{"formula": "GaAl4PSb4", "sg": "R3m, rhombohedral", "case": "(0001) in-plane biaxial strain of +1%", "xc": "hybrid DFT (HSE06)", "theoretical smallest direct gap [eV]": 0.752}
{"formula": "KNa2BiBr6", "sg": "R3", "xc": "HISS", "theoretical smallest direct gap [eV]": 4.930, "modulus of rigidity (Hill average) [GPa]": 5.75, "Hill-averaged Young's modulus [GPa]": 15.31, "elastic stiffness c11 [GPa]": 22.81, "elastic stiffness c12 [GPa]": 12.71, "elastic stiffness c13 [GPa]": 11.19}
{"formula": "GaBP2", "sg": "P-4m2", "xc": "LC-ωPBE", "theoretical smallest direct gap [eV]": 6.006}
{"formula": "HfSn2S6", "sg": "R-3, rhombohedral", "xc": "HSE06+D3(BJ)", "theoretical smallest direct gap [eV]": 1.867}
{"formula": "CuAu-type CuInS2", "case": "ε_biax = +3% in the (110) plane, all other strains zero", "xc": "LC-ωPBE", "theoretical smallest direct gap [eV]": 6.057, "energy relative to the unstrained structure [meV atom⁻¹]": 18.69, "average in-plane normal stress (+ tensile, − compressive) [GPa]": 4.501, "measured": "unstrained CuInS2 (chalcopyrite, I-42d): band gap = 1.5 eV (298 K)"}
{"formula": "NaLa2TaO6", "sg": "P21/c", "xc": "r2SCAN+SOC", "theoretical smallest direct gap [eV]": 4.622}
{"formula": "RbKS5", "sg": "Cm", "xc": "MVS", "theoretical smallest direct gap [eV]": 2.023}
{"formula": "CuIn4AlTe8", "sg": "P-42m, tetragonal", "xc": "DFT (r2SCAN)", "theoretical smallest direct gap [eV]": 0.712}
{"formula": "PbZn3S3Te", "sg": "P3m1", "case": "on the lattice of HgZn3S3Te", "xc": "GW (G0W0 from HSE06)", "theoretical smallest direct gap [eV]": 2.048}
{"formula": "pyrochlore-type Sc2Si2O7", "case": "ε_biax = -3% in the (111) plane, all other strains zero", "xc": "LMBJ", "theoretical smallest direct gap [eV]": 5.384}
{"formula": "SnHfSi2O8", "sg": "Cmm2, orthorhombic", "xc": "DFT (PBEsol)", "theoretical smallest direct gap [eV]": 2.626}
{"formula": "Au2ZnSiS2Se2", "sg": "C2, monoclinic", "xc": "hybrid DFT (HSE06)", "theoretical smallest direct gap [eV]": 1.686}
{"formula": "chalcopyrite AgGaS2", "sg": "I-42d", "case": "+1.2% uniaxial strain along [110]", "xc": "hybrid DFT (HSE06)", "theoretical smallest direct gap [eV]": 2.230, "energy relative to the unstrained structure [meV atom⁻¹]": 0.623, "uniaxial normal stress (compression negative) [GPa]": 0.763, "measured": "unstrained AgGaS2 (I-42d): band gap = 2.7 eV"}
{"formula": "KNa2Sb", "sg": "Fm-3m", "case": "+0.8% biaxial strain in the (001) plane", "xc": "HSE06@PBE", "theoretical smallest direct gap [eV]": 1.389, "measured": "KNa2Sb (cubic, Fm-3m): band gap = 1.0 eV (p-type photocathode)"}
{"formula": "ordered CdI1.5Cl1.5", "sg": "C2, monoclinic", "case": "ε_biax = +3% in the (001) plane, all other strains zero", "xc": "hybrid DFT (HSE06)", "theoretical smallest direct gap [eV]": 3.579}
{"formula": "monoclinic Ga2O3", "case": "ε_biax = -4.5% in the (001) plane, all other strains zero", "xc": "DFT (PBEsol)", "theoretical smallest direct gap [eV]": 2.915, "measured": "unstrained Ga2O3 (β, C2/m): smallest direct gap = 4.9 eV (ARPES)"}